Calculated properties

When TlHg3 [#221] (same cell size and shape as MgHg3) is calculated with vdW-DF-C09 (remark: doubtful), the mean Fermi speed is 14.32 10⁵ m/s.
When SiAl2 [#139] is calculated with GGA-PBEsol (remark: doubtful), the mean Fermi speed is 12.49 10⁵ m/s.
When BaC2 [#191] is calculated with LDA, the mean Fermi speed is 9.071 10⁵ m/s.
We ran LDA on CuPt [#187] and found that its mean Fermi speed is 7.303 10⁵ m/s.
When PbSiSb2 [#160] (pressurized to 2 GPa) is calculated with LDA, the mean Fermi speed is 9.271 10⁵ m/s.
We ran PW91 on Sb [#221] and found that its mean Fermi speed is 16.24 10⁵ m/s.
We ran GGA-PBE on TaNbC [#156] (-3% equibiaxial strain in (11-20)) (remark: doubtful) and found that its mean Fermi speed is 3.284 10⁵ m/s.
When Co2FeIn [#123] is calculated with GGA-PBE, the mean Fermi speed is 4.741 10⁵ m/s and the maximum local spin moment is 2.800 μB.
When ZrN [#194] (-1.6% equibiaxial strain in (0001)) is calculated with r²SCAN (remark: doubtful), the mean Fermi speed is 4.788 10⁵ m/s.
We ran r²SCAN on GeSb [Fm-3m] and found that its mean Fermi speed is 14.96 10⁵ m/s.
We ran vdW-DF-C09 on HfZrN2 [#187] (+2.25% equibiaxial strain in (10-10)) (remark: doubtful) and found that its mean Fermi speed is 4.754 10⁵ m/s.
We ran GGA-PBE on CrB-type CaSi (pressurized to 6 GPa) (remark: doubtful) and found that its mean Fermi speed is 3.422 10⁵ m/s.